| Compound | Space group | Method | Remark | Result |
|---|---|---|---|---|
| Ga<sub>2</sub>AlBSb<sub>4</sub> | P3m1 | r2SCAN | - | average volume per atom 26.3 Å³ per atom |
| LiMgCuSn | F-43m | OFR2 | - | formation energy from the elements -0.22 eV per atom |
| YSc<sub>2</sub>In<sub>3</sub>N<sub>6</sub> | P3m1 | r2SCAN | - | formation energy from the elements -0.99 eV per atom |
| SnSi<sub>5</sub>C<sub>6</sub> | P3m1 | r2SCAN | without LO-TO splitting | highest Γ-point phonon frequency 943 cm-1 |